First-principles data

ordered ZnSe₀.₅Te₀.₅ in P4̄m2 by DFT-r2SCAN -> total energy with respect to the P3m1 structure -10.84 meV atom⁻¹